DFT results

Bi(0001) in contact with NaF(001) (rock salt structure) by r2SCAN+rVV10 (remark: this method failed a lab check: a work of adhesion's change between two substrates) → separation work 0.19 J/m², adhesion energy W$_{ad}$ (capped at twice the metal's surface energy) 0.19 J/m², θ$_{c}$ 113 deg
P2$_{1}$3 RuSi(100) on top of P$\bar{3}$m1 SrMg$_{2}$Bi$_{2}$(10$\bar{1}$1) by r2SCAN+rVV10 → ideal work of separation (W$_{sep}$) 1.72 J/m², shortest distance across the interface 2.68 angstrom, interfacial dipole shift 0.91 eV